Calculated properties

crystal & case & functional & remark & ΔE vs. bulk m-phase (P21/c) and free H$_2$O at 0 K [meV per cation] \\
\hline
freestanding (011)-oriented monoclinic ZrO$_2$ (P21/c) thin film with a thickness of 8 cation layers & 2 H$_2$O(ads) per side per cell, cell area 38 Å² & r2SCAN on r2SCAN+rVV10 geometries & not checked against measurements & 44.1 \\